pristine (-111) facet of m-HfO2, surface Hf atom (bonded to 6 O, and to C of the adsorbate; 0.8 Å below the adsorbate-free surface's top heavy atom) beside intact adsorbed GaMe3, at a coverage of 0.76/nm² by PBEsol ΔSCF on r2SCAN+rVV10 geometries (remark: its lab check passed, but had no case like this; less sure for a transition metal in a compound) => Hf 4f7/2 binding energy shift relative to the substrate peak 0.05 eV
Ru(0001), with a quarter layer of O in hcp hollows (2×2), C atom (in C11H13Hf; bonded to 3 H and Hf) of reacted HfCp2Me2 (split into C11H13Hf (on O) and CH3 (on Ru)), coverage 0.99 per nm² by RPBE ΔSCF on r2SCAN+rVV10 geometries (remark: its lab check passed, but had no case like this; other products may be lower) => C 1s binding energy (referenced to the Fermi level, calibrated to one measured line) 282.70 eV
Ta(N(CH3)2)5* → Ta(N(CH3)2)4* + N(CH3)2* on the Si-terminated TaSi2(10-12) surface by RPBE//rev-vdW-DF2 => E_a,app (from the gas-phase reactant) 1.71 eV
gaseous RuH(NHSi(OSiH3)3)(chd)(CO)2, chd: 1,3-cyclohexadiene by ωB97X-D3(BJ) (remark: a species has a lower, rearranged form) => total dipole moment 5.15 D